Calculated properties

## triclinic UH₁₂C₈O₆ (space group P1̄)
r²SCAN+rVV10 results
theoretical electronic band gap of a single layer: 2.85 eV
theoretical monolayer band gap with spin-orbit coupling: 2.55 eV

## WTeSe (space group C2/m)
r²SCAN+rVV10 results
theoretical electronic band gap of a single layer: 0.00 eV

## HfS2Br2 (space group P-1)
HSE06 hybrid DFT results
theoretical electronic band gap of a single layer: 2.80 eV

## BiSbS$_3$ (space group C2/m)
r²SCAN+rVV10 results
theoretical electronic band gap of a single layer: 1.82 eV
theoretical monolayer band gap with spin-orbit coupling: 1.42 eV

## BiGeTe$_3$ (space group P2$_1$/m)
r²SCAN+rVV10 results
theoretical electronic band gap of a single layer: 0.00 eV

## V$_2$P$_4$S$_{13}$ (space group P-1)
HSE06 hybrid DFT results
theoretical electronic band gap of a single layer: 2.44 eV

## Mg$_4$ZnO$_4$(OH)$_2$ (space group P-3m1)
HSE06 hybrid DFT results
theoretical electronic band gap of a single layer: 3.55 eV

## ZrTeS (space group R3m)
HSE06 hybrid DFT results
theoretical electronic band gap of a single layer: 0.45 eV

## BiCuF$_6$ (space group C2/m)
HSE06 hybrid DFT results
theoretical electronic band gap of a single layer: 2.19 eV

## Ra(NH$_3$)$_2$(BH$_4$)$_2$ (space group Pnc2)
r²SCAN+rVV10 results
theoretical electronic band gap of a single layer: 6.09 eV
theoretical smallest direct gap of the isolated layer: 6.11 eV
theoretical monolayer band gap with spin-orbit coupling: 6.04 eV

## YbBiBr6 (space group R3)
HSE06 hybrid DFT results
theoretical electronic band gap of a single layer: 2.28 eV

## ordered InBr$_{0.5}$Cl$_{0.5}$ (space group Amm2)
HSE06 hybrid DFT results
theoretical electronic band gap of a single layer: 3.18 eV

## Sc(IO3)3 (space group R-3)
HSE06 hybrid DFT results
theoretical electronic band gap of a single layer: 5.73 eV

## Ca2Bi10O17 (space group P1)
HSE06 hybrid DFT results
theoretical electronic band gap of a single layer: 3.90 eV

## LiSbO$_2$ (space group P2$_1$/c)
HSE06 hybrid DFT results
theoretical electronic band gap of a single layer: 4.33 eV

## InSbF4 (space group P21/c)
HSE06 hybrid DFT results
theoretical electronic band gap of a single layer: 4.94 eV